Compound; System; Functional; Remark; ¹⁷O quadrupolar coupling constant C_Q [MHz]
a-InGaZnO4 cooled at a rate of 270 × 10¹² K/s; "O atom (bonded to 2 In and 1 Ga; 2.35 Å from the defect) at an O vacancy (charge 0; the missing O was bonded to 1 In, 1 Ga and 2 Zn; nearest metals In at 1.6 Å, Zn at 1.8 Å, Ga at 2.3 Å, Zn at 2.8 Å and Ga at 3.4 Å)"; HSE06 on r2SCAN geometries; "such values missed their lab check; a learned potential made the glass"; 6.76